formula, symmetry, case, functional, remark, result
Ir-Pt-Rh compound IrPtRh2, "P2/m, monoclinic", -, optB88-vdW, -, volume 14.6 Å³ per atom
lithium copper silicide Li4CuSi, "P4/mmm, tetragonal", in the Au4CuSi lattice, r²SCAN, -, "resistivity times mean free path, ρλ (along c) 36.61 10⁻¹⁶ Ω m²"
STeTlY, "R3m, rhombohedral", -, WC, -, hole mass (harmonic mean over directions) 0.323 m_e
magnesium mercury zinc selenide MgHg2ZnSe4, "R3m, rhombohedral", -, GGA-PBEsol, without LO-TO splitting, top optical phonon 289 cm⁻¹